First-principles data

## ThNiSn(110)/RbN₃(101)
r2SCAN+rVV10 with HSE06 band edges results
valence band lineup (ThNiSn measured from RbN₃): 2.95 eV
conduction band lineup (ThNiSn measured from RbN₃): -2.38 eV

## YOI/WSe₂ bilayer
r2SCAN+rVV10 with HSE06 band edges results
conduction band lineup (YOI measured from WSe₂): 1.10 eV